* Au1 Cs1 F6 Rb1 (Cm), biaxial ε<sub>∥</sub> = +3%, (010) plane: HSE06 (remark: doubtful: the average over energy may be far from the value at the Fermi level itself, and can even change the other way) density of electronic states g(E) within roughly 0.2 eV on either side of the Fermi level 0.585 states/eV per atom
* Ti4N3 (Cmmm), -2.25% uniaxial strain along [010]: WC density of electronic states g(E) within roughly 0.2 eV on either side of the Fermi level 0.503 states/eV per atom
* N2 Sc1 Zr1 (P4/mmm): LAK density of electronic states g(E) within roughly 0.2 eV on either side of the Fermi level 0.220 states/eV per atom, ⟨v<sub>F</sub>⟩ 8.779 10⁵ m/s
* ScZrMo4 (F-43m): HSE06 density of electronic states g(E) within roughly 0.2 eV on either side of the Fermi level 0.599 states/eV per atom, arithmetic mean of the Voigt and Reuss shear moduli 65.67 GPa, isotropic Young's modulus in the Voigt–Reuss–Hill (VRH) scheme 176.7 GPa, elastic stiffness c11 261.7 GPa, elastic stiffness c12 155.2 GPa, elastic stiffness c44 75.58 GPa
* Mn1 Ni2 (Fd-3m): r2SCAN+SOC (remark: not the ground state) density of electronic states g(E) within roughly 0.2 eV on either side of the Fermi level 0.739 states/eV per atom, maximum atom-resolved spin moment 3.956 Bohr magnetons, largest orbital moment magnitude on any atom 0.044 Bohr magnetons
* As2 C2 Ti3 V1 (P3m1): LDA density of electronic states g(E) within roughly 0.2 eV on either side of the Fermi level 0.556 states/eV per atom
* Nb1 S2 Se2 Sn1 (P-6m2), at 1.5 GPa: rVV10 density of electronic states g(E) within roughly 0.2 eV on either side of the Fermi level 0.611 states/eV per atom
* L12 Pt3In (Pm-3m): HSE06 density of electronic states g(E) within roughly 0.2 eV on either side of the Fermi level 0.573 states/eV per atom, ⟨v<sub>F</sub>⟩ 5.003 10⁵ m/s
* Mo3 W5 (I-4m2), in the unit cell of Nb<sub>3</sub>W<sub>5</sub>: r2SCAN density of electronic states g(E) within roughly 0.2 eV on either side of the Fermi level 0.474 states/eV per atom
* Ba2 Ni1 Si3 (Pmm2): r2SCAN density of electronic states g(E) within roughly 0.2 eV on either side of the Fermi level 0.547 states/eV per atom, isotropically averaged Drude plasma energy 3.060 eV, direction-averaged ρλ 22.52 10⁻¹⁶ Ω m²
* In1 O1 Sc1 Y2 (P4/mmm): PBEsol density of electronic states g(E) within roughly 0.2 eV on either side of the Fermi level 0.663 states/eV per atom, arithmetic mean of the Voigt and Reuss shear moduli 55.99 GPa, isotropic Young's modulus in the Voigt–Reuss–Hill (VRH) scheme 140.2 GPa, elastic stiffness c11 173.1 GPa, elastic stiffness c12 34.18 GPa, elastic stiffness c13 66.72 GPa
* Ir1 Ru1 Sc2 (P4/mmm), in the unit cell of Sc<sub>2</sub>RuNi: r2SCAN+rVV10 (remark: doubtful) density of electronic states g(E) within roughly 0.2 eV on either side of the Fermi level 0.349 states/eV per atom
* SnCd4Se4Te (R3m), on the lattice of SnGe4Se4Te: N12 density of electronic states g(E) within roughly 0.2 eV on either side of the Fermi level 0.153 states/eV per atom
* N1 Sc1 Sn1 Zr1 (P-6m2), in the unit cell of ScTiSnN: HSE06 density of electronic states g(E) within roughly 0.2 eV on either side of the Fermi level 0.230 states/eV per atom
* NbCoP (P-62m): TPSS density of electronic states g(E) within roughly 0.2 eV on either side of the Fermi level 0.766 states/eV per atom
* Ti6ZnSb2 (P-62m): HISS+SOC density of electronic states g(E) within roughly 0.2 eV on either side of the Fermi level 0.540 states/eV per atom